Simulation summary

rev-vdW-DF2 predicts that solid Zr(C7H13N2)2(NMe2)2 (C7H13N2 has SMILES CN=C(C)C=C(C)[N-]C) (molecular crystal, space group P21/c, 4 formula units per primitive cell) (remark: this method missed its lab check on differences between like compounds; this functional's sublimation energies depend on the pseudopotentials) has a ΔE_sub (static, no vibrations) of 136.8 kJ mol⁻¹, an enthalpy of sublimation at 298 K, estimated as the static sublimation energy minus 2RT of 131.9 kJ mol⁻¹, an E(unrelaxed isolated molecule) − E(crystal per molecule) of 141.9 kJ mol⁻¹ and a molecular relaxation energy (gas-phase minimum minus isolated molecule at its crystal geometry) of -5.1 kJ mol⁻¹.
rev-vdW-DF2 gives solid Zr(C17H33N2Si2)(Me) (C17H33N2Si2 has SMILES CC(C)(C)[N-][Si](C)(C)c1ccc[c-]1[Si](C)(C)[N-]C(C)(C)C) (molecular crystal, space group P21/c, 4 formula units per primitive cell) (remark: this method missed its lab check on differences between like compounds; this functional's sublimation energies depend on the pseudopotentials) a ΔE_sub (static, no vibrations) of 127.1 kJ mol⁻¹, an enthalpy of sublimation at 298 K, estimated as the static sublimation energy minus 2RT of 122.1 kJ mol⁻¹, an E(unrelaxed isolated molecule) − E(crystal per molecule) of 131.6 kJ mol⁻¹ and a molecular relaxation energy (gas-phase minimum minus isolated molecule at its crystal geometry) of -4.5 kJ mol⁻¹.
PBE0-D4//rev-vdW-DF2 predicts that the formation of gas-phase Nb₂Cl₁₀ from crystalline Nb₂Cl₁₀ (molecular solid, space group: C2/m, formula units per primitive cell: 3) (remark: the same calculation in rev-vdW-DF2 missed its lab check on differences between like compounds) has a ΔE_sub (static, no vibrations) of 106.6 kJ mol⁻¹, a ΔH_sub(298 K) of 101.6 kJ mol⁻¹ and a static sublimation energy (D4 dispersion term only) of 128.9 kJ mol⁻¹.
PBE0-D4//rev-vdW-DF2 gives the sublimation Hf2(NMe2)8(s) → Hf2(NMe2)8(g) (molecular solid, space group: C2/c, formula units per primitive cell: 2) (remark: the same calculation in rev-vdW-DF2 missed its lab check on differences between like compounds) a ΔE_sub (static, no vibrations) of 113.1 kJ mol⁻¹, a ΔH_sub(298 K) of 110.3 kJ mol⁻¹ and a static sublimation energy (D4 dispersion term only) of 132.9 kJ mol⁻¹.
rev-vdW-DF2 gives the sublimation Cu2(iPr-amd)2(s) → Cu2(iPr-amd)2(g) (molecular solid, space group: C2/c, formula units per primitive cell: 4) (remark: this method missed its lab check on differences between like compounds; this functional's sublimation energies depend on the pseudopotentials) a ΔE_sub (static, no vibrations) of 143.6 kJ mol⁻¹, a ΔH_sub(298 K) of 139.9 kJ mol⁻¹, an E(unrelaxed isolated molecule) − E(crystal per molecule) of 146.9 kJ mol⁻¹ and a molecular relaxation energy (gas-phase minimum minus isolated molecule at its crystal geometry) of -3.3 kJ mol⁻¹.
rev-vdW-DF2 predicts that solid Rh(C6H8)(C5H4Me) (C6H8 has SMILES C1=CCCC=C1) (molecular crystal, space group P21/c, 4 formula units per primitive cell, hypothetical packing copied from the Ir analogue) (remark: this method missed its lab check on differences between like compounds; this functional's sublimation energies depend on the pseudopotentials) has a ΔE_sub (static, no vibrations) of 99.1 kJ mol⁻¹, an enthalpy of sublimation at 298 K, estimated as the static sublimation energy minus 2RT of 94.1 kJ mol⁻¹, an E(unrelaxed isolated molecule) − E(crystal per molecule) of 99.9 kJ mol⁻¹ and a molecular relaxation energy (gas-phase minimum minus isolated molecule at its crystal geometry) of -0.8 kJ mol⁻¹.
r²SCAN+rVV10//rev-vdW-DF2 gives solid Co(nbd)(C5H5) (molecular crystal, sp. gr. C2/c, Z_prim = 8, one ordered configuration of the disordered crystal) (remark: the same calculation in rev-vdW-DF2 missed its lab check on differences between like compounds) a ΔE_sub (static, no vibrations) of 92.6 kJ mol⁻¹ and an enthalpy of sublimation at 298 K, estimated as the static sublimation energy minus 2RT of 87.7 kJ mol⁻¹.
r²SCAN+rVV10//rev-vdW-DF2 predicts that the formation of gas-phase Ta₄F₂₀ from crystalline Ta₄F₂₀ (molecular crystal, sp. gr. C2/m, Z(primitive) = 1) (remark: the same calculation in rev-vdW-DF2 missed its lab check on differences between like compounds) has a ΔE_sub (static, no vibrations) of 177.5 kJ mol⁻¹ and a ΔH_sub(298 K) of 172.7 kJ mol⁻¹.
PBE0-D4//rev-vdW-DF2 predicts that solid Ru(C14H16) (C14H16 has SMILES CC(CCc1ccc[cH-]1)c1ccc[cH-]1) (molecular solid in P21/c, primitive cell of 4 formula units, assumed to pack like the corresponding iron compound) (remark: the same calculation in rev-vdW-DF2 missed its lab check on differences between like compounds) has a ΔE_sub (static, no vibrations) of 93.2 kJ mol⁻¹, an enthalpy of sublimation at 298 K, estimated as the static sublimation energy minus 2RT of 88.3 kJ mol⁻¹ and a static sublimation energy (D4 dispersion term only) of 99.4 kJ mol⁻¹.
r²SCAN-D4//rev-vdW-DF2 gives Rh(CH3COCHCOCH3)3 in solid form (molecular solid in P21/c, primitive cell of 4 formula units, assumed to pack like the corresponding chromium compound) (remark: the same calculation in rev-vdW-DF2 missed its lab check on differences between like compounds) a ΔE_sub (static, no vibrations) of 140.1 kJ mol⁻¹, a ΔH_sub(298 K) of 133.3 kJ mol⁻¹ and a static sublimation energy (D4 dispersion term only) of 83.8 kJ mol⁻¹.
rev-vdW-DF2 gives solid Hf(C11H19O4)2(OtBu)2 (C11H19O4 has SMILES CC(C)(C)OC(=O)C=C([O-])OC(C)(C)C) (hypothetical molecular solid isotypic with the zirconium analogue, ordered approximant of a disordered crystal, P1̄, Z(primitive) = 4) (remark: this method missed its lab check on differences between like compounds; this functional's sublimation energies depend on the pseudopotentials) a ΔE_sub (static, no vibrations) of 158.5 kJ mol⁻¹, an enthalpy of sublimation at 298 K, estimated as the static sublimation energy minus 2RT of 153.6 kJ mol⁻¹, an E(unrelaxed isolated molecule) − E(crystal per molecule) of 166.5 kJ mol⁻¹ and a molecular relaxation energy (gas-phase minimum minus isolated molecule at its crystal geometry) of -8.0 kJ mol⁻¹.
r²SCAN+rVV10//rev-vdW-DF2 gives the formation of gas-phase Ga₂(NiPr₂)₂H₄ from crystalline Ga₂(NiPr₂)₂H₄ (molecular solid in C2/c, primitive cell of 2 formula units, assumed to pack like the corresponding aluminum compound) (remark: the same calculation in rev-vdW-DF2 missed its lab check on differences between like compounds) a ΔE_sub (static, no vibrations) of 119.2 kJ mol⁻¹ and a ΔH_sub(298 K) of 116.1 kJ mol⁻¹.
PBE0-D4//rev-vdW-DF2 predicts that the sublimation 1/2 Al2(C7H8NO)2(Me)4(s) → AlC9H14NO(g) (C7H8NO has SMILES CC([O-])c1ccccn1) (molecular solid in P2/c, primitive cell of 2 formula units, assumed to pack like the corresponding gallium compound) (remark: the same calculation in rev-vdW-DF2 missed its lab check on differences between like compounds) has a ΔE_sub (static, no vibrations) of 142.1 kJ mol⁻¹ and an enthalpy of sublimation at 298 K, estimated as the static sublimation energy minus 2RT of 137.1 kJ mol⁻¹.
r²SCAN-D4//rev-vdW-DF2 predicts that solid Zn(C10H22N2)Cl2 (C10H22N2 has SMILES CN(C)C1CCCCC1N(C)C) (molecular crystal, space group P21/c, 4 formula units per primitive cell, an ordered model of a disordered crystal) (remark: the same calculation in rev-vdW-DF2 missed its lab check on differences between like compounds) has a ΔE_sub (static, no vibrations) of 129.9 kJ mol⁻¹, an enthalpy of sublimation at 298 K, estimated as the static sublimation energy minus 2RT of 125.0 kJ mol⁻¹ and a static sublimation energy (D4 dispersion term only) of 57.0 kJ mol⁻¹.
r²SCAN+rVV10//rev-vdW-DF2 predicts that solid Sn(C7H5O2)2 (C7H5O2 has SMILES O=c1cccccc1[O-]) (molecular solid, space group: P1̄, formula units per primitive cell: 2) (remark: the same calculation in rev-vdW-DF2 missed its lab check on differences between like compounds) has a ΔE_sub (static, no vibrations) of 147.5 kJ mol⁻¹ and an enthalpy of sublimation at 298 K, estimated as the static sublimation energy minus 2RT of 142.6 kJ mol⁻¹.
rev-vdW-DF2 predicts that the sublimation 1/2 Zn2(C14H25N2Si)2(Me)2(s) → ZnC15H28N2Si(g) (C14H25N2Si has SMILES CC(C)C(C)(C)[Si](C)(C)[N-]Cc1ccccn1) (molecular crystal, space group P21/c, 2 formula units per primitive cell) (remark: this method missed its lab check on differences between like compounds; this functional's sublimation energies depend on the pseudopotentials) has a ΔE_sub (static, no vibrations) of 143.1 kJ mol⁻¹ and an enthalpy of sublimation at 298 K, estimated as the static sublimation energy minus 2RT of 138.1 kJ mol⁻¹.
PBE0-D4//rev-vdW-DF2 gives the sublimation 2 ZnCl2(s) → Zn2Cl4(g) (framework structure, space group Pna21, 4 formula units per primitive cell) (remark: the same calculation in rev-vdW-DF2 missed its lab check on differences between like compounds) a ΔE_sub (static, no vibrations) of 206.5 kJ mol⁻¹ and a ΔH_sub(298 K) of 201.6 kJ mol⁻¹.
PBE0-D4//rev-vdW-DF2 predicts that solid Ru(C12H17O)(C5Me5) (C12H17O has SMILES C=C(C)C=C1C=C([O-])CC(C)(C)C1) (molecular crystal, space group P21/c, 4 formula units per primitive cell) (remark: the same calculation in rev-vdW-DF2 missed its lab check on differences between like compounds) has a ΔE_sub (static, no vibrations) of 113.8 kJ mol⁻¹, an enthalpy of sublimation at 298 K, estimated as the static sublimation energy minus 2RT of 108.9 kJ mol⁻¹ and a static sublimation energy (D4 dispersion term only) of 117.3 kJ mol⁻¹.
PBE0-D4//rev-vdW-DF2 gives solid C2H8OSi (SMILES COC[SiH3]) (molecular crystal, space group Pna21, 8 formula units per primitive cell) (remark: the same calculation in rev-vdW-DF2 missed its lab check on differences between like compounds) a ΔE_sub (static, no vibrations) of 44.9 kJ mol⁻¹, an enthalpy of sublimation at 298 K, estimated as the static sublimation energy minus 2RT of 40.0 kJ mol⁻¹ and a static sublimation energy (D4 dispersion term only) of 43.9 kJ mol⁻¹.
PBE0-D4//rev-vdW-DF2 gives solid Ta(C7H7)(C5H4Me) (C7H7 has SMILES C1=CC=C[CH-]C=C1) (molecular solid, space group: P21/c, formula units per primitive cell: 4) (remark: the same calculation in rev-vdW-DF2 missed its lab check on differences between like compounds) a ΔE_sub (static, no vibrations) of 91.3 kJ mol⁻¹, an enthalpy of sublimation at 298 K, estimated as the static sublimation energy minus 2RT of 86.3 kJ mol⁻¹ and a static sublimation energy (D4 dispersion term only) of 92.8 kJ mol⁻¹.
PBE0-D4//rev-vdW-DF2 gives solid Nb(acac)(OMe)4 (molecular crystal, space group Pbca, 8 formula units per primitive cell, hypothetical packing copied from the Ta analogue) (remark: the same calculation in rev-vdW-DF2 missed its lab check on differences between like compounds) a ΔE_sub (static, no vibrations) of 107.8 kJ mol⁻¹, an enthalpy of sublimation at 298 K, estimated as the static sublimation energy minus 2RT of 102.9 kJ mol⁻¹ and a static sublimation energy (D4 dispersion term only) of 105.0 kJ mol⁻¹.
r²SCAN+rVV10//rev-vdW-DF2 predicts that the sublimation In2(C7H8NO)2(Me)4(s) → In2(C7H8NO)2(Me)4(g) (C7H8NO has SMILES CC([O-])c1ccccn1) (molecular solid in P2/c, primitive cell of 2 formula units, assumed to pack like the corresponding gallium compound) (remark: the same calculation in rev-vdW-DF2 missed its lab check on differences between like compounds) has a ΔE_sub (static, no vibrations) of 168.4 kJ mol⁻¹ and an enthalpy of sublimation at 298 K, estimated as the static sublimation energy minus 2RT of 163.4 kJ mol⁻¹.
PBE0-D4//rev-vdW-DF2 predicts that solid Al(C14H26N3)(Et)2 (C14H26N3 has SMILES CC(C)(C)NCc1ccc(CNC(C)(C)C)[n-]1) (molecular crystal, space group P21/c, 4 formula units per primitive cell) (remark: the same calculation in rev-vdW-DF2 missed its lab check on differences between like compounds; the molecule's bonding changes as it leaves the crystal) has a ΔE_sub (static, no vibrations) of 127.2 kJ mol⁻¹, an enthalpy of sublimation at 298 K, estimated as the static sublimation energy minus 2RT of 122.3 kJ mol⁻¹ and a static sublimation energy (D4 dispersion term only) of 129.5 kJ mol⁻¹.
PBE0-D4//rev-vdW-DF2 gives the sublimation Al2(NEt2)2(tBu)2Cl2(s) → Al2(NEt2)2(tBu)2Cl2(g) (molecular crystal, SG P1̄, 1 f.u./primitive cell, hypothetical structure modeled on the Ga analog) (remark: the same calculation in rev-vdW-DF2 missed its lab check on differences between like compounds) a ΔE_sub (static, no vibrations) of 112.5 kJ mol⁻¹, a ΔH_sub(298 K) of 109.7 kJ mol⁻¹ and a static sublimation energy (D4 dispersion term only) of 123.2 kJ mol⁻¹.
r²SCAN-D4//rev-vdW-DF2 predicts that solid C3H9NOSi (SMILES CC(C)=NO[SiH3]) (molecular solid, space group: P21/c, formula units per primitive cell: 4) (remark: the same calculation in rev-vdW-DF2 missed its lab check on differences between like compounds) has a ΔE_sub (static, no vibrations) of 60.6 kJ mol⁻¹, a ΔH_sub(298 K) of 55.0 kJ mol⁻¹ and a static sublimation energy (D4 dispersion term only) of 31.1 kJ mol⁻¹.
PBE0-D4//rev-vdW-DF2 predicts that the sublimation 1/2 In2(C7H13N2)2(Me)4(s) → InC9H19N2(g) (C7H13N2 has SMILES CC(C)[N-]C1=NCCC1) (molecular solid in P21/c, primitive cell of 2 formula units, assumed to pack like the corresponding aluminum compound) (remark: the same calculation in rev-vdW-DF2 missed its lab check on differences between like compounds; the real compound may be bridged, and far less volatile) has a ΔE_sub (static, no vibrations) of 108.1 kJ mol⁻¹ and an enthalpy of sublimation at 298 K, estimated as the static sublimation energy minus 2RT of 103.2 kJ mol⁻¹.
rev-vdW-DF2 predicts that solid Zn(tBu)2 (molecular crystal, space group Pnma, 4 formula units per primitive cell) (remark: this method missed its lab check on differences between like compounds; this functional's sublimation energies depend on the pseudopotentials) has a ΔE_sub (static, no vibrations) of 75.2 kJ mol⁻¹, a ΔH_sub(298 K) of 70.9 kJ mol⁻¹, an E(unrelaxed isolated molecule) − E(crystal per molecule) of 75.8 kJ mol⁻¹ and a molecular relaxation energy (gas-phase minimum minus isolated molecule at its crystal geometry) of -0.6 kJ mol⁻¹.
r²SCAN-D4//rev-vdW-DF2 predicts that solid W(C16H20)(Me)2 (C16H20 has SMILES CC(C)(c1ccc[cH-]1)C(C)(C)c1ccc[cH-]1) (molecular solid, space group: P21/c, formula units per primitive cell: 4) (remark: the same calculation in rev-vdW-DF2 missed its lab check on differences between like compounds) has a ΔE_sub (static, no vibrations) of 105.3 kJ mol⁻¹, an enthalpy of sublimation at 298 K, estimated as the static sublimation energy minus 2RT of 100.3 kJ mol⁻¹ and a static sublimation energy (D4 dispersion term only) of 72.2 kJ mol⁻¹.
r²SCAN-D4//rev-vdW-DF2 predicts that the formation of gas-phase Ni₂(C₅H₅)₂(CO)₂ from crystalline Ni₂(C₅H₅)₂(CO)₂ (molecular crystal, sp. gr. P1̄, Z_prim = 4, one ordered configuration of the disordered crystal) (remark: the same calculation in rev-vdW-DF2 missed its lab check on differences between like compounds) has a ΔE_sub (static, no vibrations) of 101.8 kJ mol⁻¹, an enthalpy of sublimation at 298 K, estimated as the static sublimation energy minus 2RT of 96.8 kJ mol⁻¹ and a static sublimation energy (D4 dispersion term only) of 61.7 kJ mol⁻¹.
rev-vdW-DF2 gives solid CH8BN (SMILES [BH3-][NH2+]C) (molecular crystal, space group Pnma, 4 formula units per primitive cell) (remark: this method missed its lab check on differences between like compounds; this functional's sublimation energies depend on the pseudopotentials) a ΔE_sub (static, no vibrations) of 93.2 kJ mol⁻¹, a ΔH_sub(298 K) of 87.8 kJ mol⁻¹, an E(unrelaxed isolated molecule) − E(crystal per molecule) of 96.2 kJ mol⁻¹ and a molecular relaxation energy (gas-phase minimum minus isolated molecule at its crystal geometry) of -3.0 kJ mol⁻¹.
r²SCAN+rVV10//rev-vdW-DF2 gives the sublimation Rh2(C11H19N2)4(s) → Rh2(C11H19N2)4(g) (C11H19N2 has SMILES CC(C)(C)c1cc(C(C)(C)C)[n-]n1) (molecular solid, space group: C2/c, formula units per primitive cell: 2) (remark: the same calculation in rev-vdW-DF2 missed its lab check on differences between like compounds) a ΔE_sub (static, no vibrations) of 186.8 kJ mol⁻¹ and a ΔH_sub(298 K) of 184.2 kJ mol⁻¹.
r²SCAN+rVV10//rev-vdW-DF2 predicts that solid C7H12Cl3N3Si (SMILES Cl[Si-]1(Cl)(Cl)N2CCC[N+]3=C2N1CCC3) (molecular solid, space group: P21/c, formula units per primitive cell: 4) (remark: the same calculation in rev-vdW-DF2 missed its lab check on differences between like compounds) has a ΔE_sub (static, no vibrations) of 138.0 kJ mol⁻¹ and an enthalpy of sublimation at 298 K, estimated as the static sublimation energy minus 2RT of 133.0 kJ mol⁻¹.